crystal	space group	system	functional	remark	result
Li4Cl3Br	Pm-3m	Hg substituting for Li (next to 6 Cl), 1 in 16	DFT-r2SCAN	-	total spin moment ms of the cell 1 μB; largest single-site spin moment (m_max) 0.435 μB
ZrV2Ga4	I4/mmm	tantalum incorporated on the zirconium sublattice, 1 in 4	DFT-r2SCAN	-	a-axis lattice constant 6.407 Å; unit cell dimension c 5.144 Å; ⟨dNN⟩ (dopant site, 4-fold coordination) 2.699 Å; volume change per atom -1.093 %
TiNb2Mo5	I4/mmm	hafnium incorporated on the titanium sublattice, 1 in 4	BEEF-vdW	-	N(E) within ~0.4 eV of EF 0.795 states/eV per atom
Zr2Zn3	P4/mbm	neutral zinc vacancy (9-fold site), 30-atom cell, Zr-rich	r2SCAN+SOC	doubtful: it includes the strain energy of another functional's geometry	E_f 1.32 eV
La2GaSb4	P-4m2	neutral lanthanum vacancy, 28-atom cell, from the pure elements	DFT-r2SCAN	-	E_f 3.74 eV
H2VO3	C2/c	Ta substituting for V, 25% Ta	HSE06+D3(BJ)	-	calculated electronic gap between occupied and empty levels 0.000 eV; total spin moment ms of the cell 4 μB; largest single-site spin moment (m_max) 1.124 μB
NiSn (10-11)	P6/mmm	11.4 Å film	r2SCAN+rVV10	-	specific surface energy 1.44 J/m^2
Ag2GeSiS4 (010)	Pmn2_1	12.8 Å film	DFT-PBEsol	-	specific surface energy 0.23 J/m^2
Mg4TiPt5	P4/mmm	-	PET-OMAD-S (machine-learned potential)	without LO-TO splitting	highest optical phonon frequency at Γ 322 cm-1
Cd4ZnSe5	R3m	(11-20) surface, 4.2 Å film	r2SCAN+D3(BJ)	-	calculated minimum vertical band gap 2.368 eV
Ba2Pb2HfZr3O12	P-4m2	-	MS1	doubtful: it includes the strain energy of another functional's geometry	energy of mixing ΔE_mix (reference states: BaPbHf2O6 and BaPbZr2O6, both in space group Fm-3m) 0.051 meV per atom
Ti5Cr (100)	Cmmm	8.9 Å film	DFT-PBEsol	-	WF 4.23 eV
CsRbTe3	Cc	neutral rubidium interstitial, 30-atom cell, from the pure elements	DFT-PBEsol	-	E_f -0.05 eV
Sc4HfAl2 (10-11)	R-3m	12.3 Å film	DFT-HSE06	doubtful: it includes the strain energy of another functional's geometry	specific surface energy 1.46 J/m^2
NaLiTe	P-62m	bismuth incorporated on the tellurium sublattice (next to 6 Li and 3 Na), 1 in 9	LAK	-	total spin moment ms of the cell 1 μB; largest single-site spin moment (m_max) 0.292 μB
K2H6SnO6	R-3	neutral H vacancy, 60-atom cell	DFT-HSE06	-	mean outward displacement of first-shell atoms from the defect site 0.162 Å; greatest distance moved by any host atom 0.171 Å
B2 TiRu	Pm-3m	-	rMS-RPBEl	-	N(E) within ~0.4 eV of EF 0.247 states/eV per atom
CaFeCoC2	I-4m2	(100) surface, 10.2 Å film	optPBE-vdW	doubtful: it includes the strain energy of another functional's geometry	specific surface energy 2.10 J/m^2
Sr2Rh4AgSn3	P-4m2	neutral antisite silver on the rhodium sublattice (site 2 of 3), 30-atom cell	WC	-	N(E) within ~0.4 eV of EF 0.535 states/eV per atom
BaMg2Ga6 (100)	Immm	8.6 Å film	r2SCAN+SOC	-	WF 3.70 eV
Sc2GaAl5N8	Cm	neutral aluminum vacancy (site 4 of 4), 64-atom cell	DFT-r2SCAN	-	total spin moment ms of the cell 3 μB; largest single-site spin moment (m_max) 0.625 μB
YSc2Rh3	P4/mmm	gold incorporated on the rhodium sublattice (13-fold site), 1 in 12	r2SCAN+D3(BJ)	-	N(E) within ~0.4 eV of EF 0.446 states/eV per atom
Rb2BaO2	C2/m	yttrium incorporated on the barium sublattice, 1 in 7	DFT-HSE06	-	calculated widest DOS gap near the Fermi level EF 0.451 eV; calculated electronic gap between occupied and empty levels 0.000 eV
AuCu2GeTe4	I-42m	sulfur incorporated on the tellurium sublattice, 1 in 16	DFT-PBEsol	-	ΔE_sub -0.24 eV
La2Zn4GaAl3	P-4m2	neutral antisite zinc on the lanthanum sublattice, 30-atom cell, from the pure elements	PET-MAD-S 1.6 (machine-learned potential)	-	E_f 3.82 eV
RbMg4Sb3	R-3m	bismuth incorporated on the magnesium sublattice (4-fold site), 1 in 16	MACE-MPA-0 (machine-learned potential)	-	ΔE_sub 1.53 eV
KTlSe2	I4/mcm	(100) surface, 12.0 Å film	r2SCAN+D3(BJ)-ATM	-	IP 5.89 eV
Ir2CoZn	-	(100) slab, about 9 Å thick	optPBE-vdW	doubtful	WF 5.28 eV
ZrMoSi	Pnma	-	mBEEF	-	N(E) within ~0.4 eV of EF 0.437 states/eV per atom
LaHfRh2 (110)	P4/mmm	9.2 Å film	r2SCAN+SOC	-	N(E) within ~0.2 eV of EF 0.634 states/eV per atom
Pt3Ni2CuAl6	Cmmm	neutral antisite aluminum on the nickel sublattice, 24-atom cell	DFT-r2SCAN	-	greatest distance moved by any host atom 0.137 Å
wadsleyite (Mg2SiO4)	-	indium incorporated on the magnesium sublattice (site 1 of 3), 1 in 8	DFT (LDA)	doubtful: it includes the strain energy of another functional's geometry	ΔE_sub 6.03 eV